Formula  System  Method  Remark  Energy required to fully detach neutral SiH3 without re-optimisation of either fragment [eV]
Si(111), with one H on each top Si atom, then modified (added H: 5.2 per nm²)  recoil ejection of SiH3 from the surface, whole SiH3 group kicked along the outward surface normal, 1 Si–Si bond to the surface, group's Si atom 0.55 Å below the topmost atom, 1.15 nm² cell, 0 K  HSE06 on r2SCAN geometries  the same calculation in r2SCAN missed its lab check on differences between elements' cohesive energies  2.95